| Compound | Case | Functional | Remark | Result |
|---|---|---|---|---|
| α-cristobalite SiO2 (101) with silanol number α_OH = 4.9 nm⁻² (single silanols) | Cl atom (in Cl2HOSi; bonded to Si; one of 2 alike) of the adsorbed product of the step O-SiCl3* + H2O → O-SiCl2(OH)* + HCl (earlier: SiCl4 binds at O-H and loses Cl as HCl), 0.61 nm⁻² coverage | PBEsol ΔSCF on r2SCAN+rVV10 geometries | not checked against measurements; the product may have lower forms | core-level Cl 2p3/2 binding-energy shift (relative to Cl bonded to Si in gaseous SiCl4) -0.85 eV |
| OH-terminated m-HfO2(-111) (terminal OH: 2.3 nm⁻², bridging OH: 2.3 nm⁻²) | Cl atom (in ClMoO2; bonded to Mo) of the adsorbed product of the step O-H* + MoO2Cl2 → O-MoO2Cl* + HCl, 0.76 nm⁻² coverage | PBEsol ΔSCF on r2SCAN+rVV10 geometries | not checked against measurements; the product may have lower forms | core-level Cl 2p3/2 binding-energy shift (relative to Cl bonded to Mo in gaseous MoO2Cl2) -2.18 eV |
| bare Ir(111) surface | Cl atom (bonded to 3 Ir of the surface) of reacted WOCl4 (split into Cl3OW (on Ir) and Cl (on Ir)), 0.98 nm⁻² coverage | PBEsol ΔSCF on r2SCAN+rVV10 geometries | not checked against measurements; other products may be lower | core-level Cl 2p3/2 binding-energy shift (relative to Cl bonded to W in gaseous WOCl4, after adding the adsorbate-free surface's work function) -1.52 eV |
| hydroxylated α-Al2O3(0001), with 15.3 bridging OH per nm² | Cl atom (in Cl2Ti; bonded to Ti; one of 2 alike) of the adsorbed product of the step O-H* + O-TiCl3* → (O)2TiCl2* + HCl (earlier: TiCl4 binds at O-H and loses Cl as HCl), coverage 0.73 per nm² | r2SCAN ΔSCF on r2SCAN+rVV10 geometries | not checked against measurements; the product may have lower forms | core-level Cl 2p3/2 binding-energy shift (relative to Cl bonded to Ti in gaseous TiCl4) -3.68 eV; initial-state part of the Cl 2p3/2 shift (relative to Cl bonded to Ti in gaseous TiCl4) -2.94 eV; final-state (screening) part of the Cl 2p3/2 shift (relative to Cl bonded to Ti in gaseous TiCl4) -0.74 eV |
| (0001) face of beta-Si3N4 bearing 6.0 NH2 and 6.0 NH species per square nanometre | Cl atom (in Cl2H2NSi; bonded to Si; one of 2 alike) of the adsorbed product of the step N-SiCl3* + NH3 → N-SiCl2(NH2)* + HCl (earlier: SiCl4 binds at N-H and loses Cl as HCl), 0.67 nm⁻² coverage | r2SCAN ΔSCF on r2SCAN+rVV10 geometries | not checked against measurements; the product may have lower forms | core-level Cl 2p3/2 binding-energy shift (relative to Cl bonded to Si in gaseous SiCl4) -2.86 eV; initial-state part of the Cl 2p3/2 shift (relative to Cl bonded to Si in gaseous SiCl4) -1.87 eV; final-state (screening) part of the Cl 2p3/2 shift (relative to Cl bonded to Si in gaseous SiCl4) -0.99 eV |
| bare Mo(110) surface | Cl atom (bonded to Ti, and to 3 Mo of the surface; one of 2 alike) of intact adsorbed TiCl4, 0.89 nm⁻² coverage | RPBE ΔSCF on r2SCAN+rVV10 geometries | not checked against measurements; partly dissociated, with a bond stretched by over 18%; at best metastable, as a reacted form is lower | core-level Cl 2p3/2 binding-energy shift (relative to Cl bonded to Ti in gaseous TiCl4, after adding the adsorbate-free surface's work function) -1.89 eV |
| pristine p(2×2)-reconstructed Si(100) with buckled dimers | Cl atom (in Cl4Ta; bonded to Ta; one of 3 alike) of reacted TaCl5 (split into Cl4Ta (on Si) and Cl (on Si)), 0.85 nm⁻² coverage | r2SCAN ΔSCF on r2SCAN+rVV10 geometries | not checked against measurements; other products may be lower; less sure, as electrons probably drifted into a level that the hole pulls down | core-level Cl 2p3/2 binding-energy shift (relative to Cl bonded to Ta in gaseous TaCl5, the mean over its unlike such atoms) -1.83 eV; final-state (screening) part of the Cl 2p3/2 shift (relative to Cl bonded to Ta in gaseous TaCl5, the mean over its unlike such atoms) -1.98 eV |
| Ru(0001)-p(2×2)-O (θ = 1/4, hcp sites) | Cl atom (bonded to Zr, and to 2 Ru of the surface) of intact adsorbed ZrCl4, 0.99 nm⁻² coverage | RPBE ΔSCF on r2SCAN+rVV10 geometries | not checked against measurements | core-level Cl 2p3/2 binding-energy shift (relative to Cl bonded to Zr in gaseous ZrCl4, after adding the adsorbate-free surface's work function) -2.04 eV |
| clean NiSi(010) surface (indexed in Pnma with b as the shortest axis) | Cl atom (bonded to Si) of intact adsorbed SiCl4, 0.89 nm⁻² coverage | PBEsol ΔSCF on r2SCAN+rVV10 geometries | not checked against measurements; the thin slab distorts; the surface is metastable, as it has a lower form; at best metastable, as a reacted form is lower; a charge-transfer final state, so the main line may lie higher | core-level Cl 2p3/2 binding-energy shift (relative to Cl bonded to Si in gaseous SiCl4, after adding the adsorbate-free surface's work function) -2.47 eV |
| clean amorphous InGaZnO4 surface | Cl atom (bonded to Ga of the surface) of reacted SiH2Cl2 (split into ClH2Si (on O and Zn) and Cl (on Ga)), 0.86 nm⁻² coverage | HSE06 ΔSCF on r2SCAN+rVV10 geometries | not checked against measurements; one small patch, and a learned potential made the glass; other products may be lower | core-level Cl 2p3/2 binding-energy shift (relative to Cl bonded to Si in gaseous SiH2Cl2) -1.66 eV |